In experiments on VN (Fm-3m), the work function is 3.56 eV. We ran PBE on the (11-20) surface of WC-type VN (4.1 Å thin film) and found that its workfunction is 3.97 eV. When TiOBr in Pmmn is calculated with r2SCAN, the mean density of states in a window of roughly ±0.2 eV centred on EF is 0.516 states/eV per atom. When Ti substituting for Cr in spinel CdCr2Se4 in Fd-3m (25% Ti) is calculated with r2SCAN, the net spin magnetisation per cell is 10 μ_B and the highest spin magnetic moment among all atomic sites is 3.208 μ_B. When Ti (P63/mmc) is measured, the mean surface energy is 1.7 J/m². When the (11-20) surface of α-Ti (7.3 Å thin film) is calculated with PET-OMat-S (machine-learned potential), the surface energy σ is 1.82 J/m^2. We ran PBEsol on rock-salt GeC in Fm-3m and found that its mean density of states in a window of roughly ±0.2 eV centred on EF is 0.420 states/eV per atom and its average electron speed at the Fermi level is 6.989 10⁵ m/s. We ran PET-MAD-S 1.6 (machine-learned potential) on P substituting for Si (P_Si) (next to 4 Si) in ordered Sn0.125Si0.875 in P-43m (on 1 of 28 sublattice sites) and found that its energy of substitution is 0.14 eV. When AlInScYN4 in Pm is calculated with vdW-DF (remark: doubtful: it includes the strain energy of another functional's geometry), the E_form is -1.22 eV atom⁻¹. We ran PBE on the (0001) surface of BiRb3 in P6_3/mmc (11.6 Å thin film) and found that its electron affinity χ is 2.10 eV. We ran PBE on ordered Cd0.25Zn0.75O in P3m1 and found that its volume per atom is 13.4 Å3/atom. When the (010) surface of InSc2N3 in Immm (9.1 Å thin film) is calculated with PBEsol, the VBM depth below vacuum is 4.12 eV. We ran LDA on Zn substituting for In (Zn_In) (site 3 of 3) in ordered Ga0.4In0.6As in Cm (on 1 of 9 sublattice sites) (remark: doubtful: it includes the strain energy of another functional's geometry) and found that its energy of substitution is 0.36 eV. When ordered W0.5Mo0.5B2 in R3m is calculated with PET-MAD-S 1.6 (machine-learned potential), the G_Hill is 189.5 GPa, the Young's modulus (Voigt–Reuss–Hill average) is 455.6 GPa, the elastic tensor component C11 is 486.5 GPa, the elastic tensor component C12 is 117.7 GPa, the elastic tensor component C13 is 140.4 GPa and the elastic tensor component C33 is 527.9 GPa. When Sn substituting for Ge (Sn_Ge) (next to 4 Ge) in Ge2Si in I-4m2 (on 1 of 20 sublattice sites) is calculated with GFN1-xTB (tight binding), the calculated largest eigenvalue gap in the neighborhood of the Fermi level is 0.326 eV and the calculated energy of the lowest unoccupied state relative to the highest occupied state is 0.326 eV. Experimentally, bulk HfSiO4 (amorphous) has a band gap of 6.0 eV. When the (010) surface of HfSiO4 in Cmmm (6.5 Å thin film) is calculated with HSE06@PBE, the calculated Eg is 3.95 eV. We ran PET-OMAD-S (machine-learned potential) on L10 PtPd in P4/mmm and found that its bulk modulus B0 is 238 GPa. We ran PBE on PbGe in F-43m and found that its mean density of states in a window of roughly ±0.4 eV centred on EF is 0.203 states/eV per atom.